| Crystal | System | Theory | Calculated bandgap [eV] | lab value |
|---|---|---|---|---|
| mixed-valence perovskite CsAuI₃ | -1.2% biaxial strain in the (100) plane | HSE06@PBE | 1.10 | unstrained CsAuI3 (mixed-valence double perovskite, I4/mmm): band gap 1.31 eV (direct) |